## C$_{10}$H$_{14}$B$_2$CdCl$_4$N$_2$O$_4$ [#2], vacant O site (Va$_{\mathrm{O}}$), site 2i at 0.2 0.2 0.5, in equilibrium with the phases into which the crystal would decompose
r2SCAN+rVV10 with HSE06 band edges results
defect formation energy E^f for a mid-gap Fermi level: 1.52 eV

## clinoenstatite (magnesium metasilicate) [#14], (100) surface, outermost layer a half layer of Mg, subsurface O, from the bulk band edges
HSE06 results
electron affinity: -0.01 eV

## InAsS$_3$ [#36], substitutional Ni on the As site (Ni$_{\mathrm{As}}$), in the growth that favours it most
r2SCAN+rVV10 with HSE06 band edges results
formation energy (charge +1, Fermi level at VBM): 0.82 eV
formation energy (charge 0, Fermi level at VBM): 0.82 eV
formation energy (charge -1, Fermi level at VBM): 1.08 eV
formation energy (charge -2, Fermi level at VBM): 2.49 eV
formation energy (charge -3, Fermi level at VBM): 3.21 eV

## Ba$_4$Sb$_6$O$_{19}$ [#197], vacant Sb site (Va$_{\mathrm{Sb}}$), in the growth that favours it most
r2SCAN with HSE06 band edges results
formation energy (charge +1, Fermi level at VBM): 7.93 eV
formation energy (charge -1, Fermi level at VBM): 8.91 eV
formation energy (charge -3, Fermi level at VBM): 12.26 eV
formation energy (charge -4, Fermi level at VBM): 14.60 eV
formation energy (charge -5, Fermi level at VBM): 17.23 eV